1. bare Rh(111), S atom (bonded to H and C, and to 2 Rh of the surface) of intact adsorbed EtSH, coverage 1.01 per nm²: RPBE ΔSCF on r2SCAN+rVV10 geometries (remark: not checked against measurements; at best metastable, as a reacted form is lower) core-level S 2p3/2 binding-energy shift (relative to S bonded to H and C in gaseous EtSH, after adding the adsorbate-free surface's work function) -0.16 eV
2. Ru(0001) surface with a 1/4 ML p(2×2) oxygen adlayer in hcp hollow sites, S atom (bonded to 2 C, and to Ru of the surface) of intact adsorbed thiophene, 0.99 nm⁻² coverage: r2SCAN ΔSCF on r2SCAN+rVV10 geometries (remark: not checked against measurements; partly dissociated, with a bond stretched by over 18%; a bond of the surface opens) core-level S 2p3/2 binding-energy shift (relative to S bonded to 2 C in gaseous thiophene, after adding the adsorbate-free surface's work function) -2.22 eV, initial-state part of the S 2p3/2 shift (relative to S bonded to 2 C in gaseous thiophene, after adding the adsorbate-free surface's work function) 1.00 eV, final-state (screening) part of the S 2p3/2 shift (relative to S bonded to 2 C in gaseous thiophene, after adding the adsorbate-free surface's work function) -3.22 eV
3. clean monoclinic HfO2(001) slab, S atom (in C2H5S; bonded to C, and to 2 Hf of the surface) of reacted EtSH (split into C2H5S (on Hf) and H (on O)), 0.95 nm⁻² coverage: r2SCAN ΔSCF on r2SCAN+rVV10 geometries (remark: not checked against measurements; the surface is metastable, as it has a lower form; other products may be lower) core-level S 2p3/2 binding-energy shift (relative to S bonded to H and C in gaseous EtSH) -1.87 eV, initial-state part of the S 2p3/2 shift (relative to S bonded to H and C in gaseous EtSH) 0.27 eV, final-state (screening) part of the S 2p3/2 shift (relative to S bonded to H and C in gaseous EtSH) -2.14 eV
4. clean Mo(110), S atom (bonded to H and C, and to 2 Mo of the surface) of intact adsorbed PhSH, 0.89 nm⁻² coverage: r2SCAN ΔSCF on r2SCAN+rVV10 geometries (remark: not checked against measurements; at best metastable, as a reacted form is lower) core-level S 2p3/2 binding-energy shift (relative to S bonded to H and C in gaseous PhSH, after adding the adsorbate-free surface's work function) -0.64 eV, initial-state part of the S 2p3/2 shift (relative to S bonded to H and C in gaseous PhSH, after adding the adsorbate-free surface's work function) 2.44 eV, final-state (screening) part of the S 2p3/2 shift (relative to S bonded to H and C in gaseous PhSH, after adding the adsorbate-free surface's work function) -3.08 eV
5. bare TiN(100), S atom (bonded to H and C, and to Ti of the surface) of intact adsorbed MeSH, coverage 0.86 per nm²: r2SCAN ΔSCF on r2SCAN+rVV10 geometries (remark: not checked against measurements) core-level S 2p3/2 binding-energy shift (relative to S bonded to H and C in gaseous MeSH, after adding the adsorbate-free surface's work function) -2.36 eV, initial-state part of the S 2p3/2 shift (relative to S bonded to H and C in gaseous MeSH, after adding the adsorbate-free surface's work function) 0.97 eV, final-state (screening) part of the S 2p3/2 shift (relative to S bonded to H and C in gaseous MeSH, after adding the adsorbate-free surface's work function) -3.33 eV
6. low-cristobalite SiO2 (101) facet terminated by single silanols at 4.9/nm², S atom (in Cl2HHfS; bonded to H and Hf; accepting an H bond from O) of the adsorbed product of the step O-HfCl3* + H2S → O-HfCl2(SH)* + HCl (earlier: HfCl4 binds at O-H and loses Cl as HCl), 0.61 nm⁻² coverage: PBEsol ΔSCF on r2SCAN+rVV10 geometries (remark: not checked against measurements; the product may have lower forms) core-level S 2p3/2 binding-energy shift (relative to S bonded to 2 H in gaseous H2S) -2.21 eV
7. pristine RuAl (110) facet, S atom (bonded to H and C, and to 2 Ru of the surface) of intact adsorbed EtSH, 1.00 nm⁻² coverage: PBEsol ΔSCF on r2SCAN+rVV10 geometries (remark: not checked against measurements; at best metastable, as a reacted form is lower) core-level S 2p3/2 binding-energy shift (relative to S bonded to H and C in gaseous EtSH, after adding the adsorbate-free surface's work function) -0.32 eV
8. bare NiAl(110), S atom (bonded to H and C, and to Ni of the surface) of intact adsorbed MeSH, coverage 1.08 per nm²: r2SCAN ΔSCF on r2SCAN+rVV10 geometries (remark: not checked against measurements) core-level S 2p3/2 binding-energy shift (relative to S bonded to H and C in gaseous MeSH, after adding the adsorbate-free surface's work function) -0.84 eV, initial-state part of the S 2p3/2 shift (relative to S bonded to H and C in gaseous MeSH, after adding the adsorbate-free surface's work function) 2.34 eV, final-state (screening) part of the S 2p3/2 shift (relative to S bonded to H and C in gaseous MeSH, after adding the adsorbate-free surface's work function) -3.18 eV
9. bare NiSi(010), in the setting Pnma, whose b is the shortest axis, S atom (bonded to 2 C, and to Si of the surface) of intact adsorbed thiophene, coverage 0.89 per nm²: PBEsol ΔSCF on r2SCAN+rVV10 geometries (remark: not checked against measurements; the thin slab distorts; the surface is metastable, as it has a lower form) core-level S 2p3/2 binding-energy shift (relative to S bonded to 2 C in gaseous thiophene, after adding the adsorbate-free surface's work function) -1.51 eV